Calculated properties

formula & space group & system & method & remark & result \\
\hline
C4Cl3CoO4Ge & R3 & at 1 GPa & r²SCAN+rVV10 & doubtful & hole eff. mass (directional harmonic avg.) 7.391 m_0 \\
PbSiGe$_{2}$ & No. 38 & - & MS1 & - & cell volume per atom 26.1 A^3/atom \\
Ga2BN3 & Imm2 & at 5 GPa & GW (G0W0@HSE06) & - & calculated band gap E$_{g}$ 4.54 eV \\
Ca$_{2}$MgS$_{3}$ & No. 164 & - & DD-PBE0 & - & calculated band gap E$_{g}$ 3.74 eV \\
Nb & No. 223 & - & DFT-HSE06 & - & electronic density of states near the Fermi level (within about 0.2 eV) 0.784 states/eV per atom \\
pavonite (AgBi$_{3}$S$_{5}$) & - & biaxial ε$_{∥}$ = +1.5%, (100) plane & DFT-PBEsol & doubtful & hole eff. mass (directional harmonic avg.) 0.554 m_0 \\
Ba$_{2}$PbMoO$_{6}$ & No. 12 & - & TASK & - & conduction-band effective mass 0.71 m_0 \\
CaIn & No. 221 & - & DFT (LDA) & - & cell volume per atom 26.0 A^3/atom \\
Mg$_{2}$C & No. 225 & biaxial ε$_{∥}$ = -1.5%, (001) plane & DFT-PBEsol & - & conduction-band effective mass 0.26 m_0 \\
Sc$_{3}$PBi$_{2}$ & No. 164 & - & SevenNet-0 (machine-learned potential) & - & E$_{form}$ -1.02 eV per atom \\
Hf2TiMoO8 & C2/m, #12 & - & DFT-HSE06 & - & magnetic moment per atom 0.17 μB/atom \\
SrCrF6 & R-3m & - & vdW-DF2 & - & calculated band gap E$_{g}$ 0.00 eV \\